Simulation summary

Q: What does PBE give for Cs2Ag2TiSe4 [P4_2/mcm]?
A: The theoretical least direct gap is 1.62 eV.

Q: What does HSE06 give for ScTeI [R3m]?
A: The theoretical least direct gap is 2.65 eV.

Task: estimate the HSE06 result for NaCoS2 [R-3m].
Answer: theoretical least direct gap 2.70 eV

Q: What does PBE give for high-pressure Ama2 LiBH4?
A: The theoretical least direct gap is 6.34 eV.